Calculated properties

cubic Ba2BiTaO6 by MACE-MPA-0 (machine-learned potential) => total energy with respect to the Pmm2 structure -71.42 meV atom⁻¹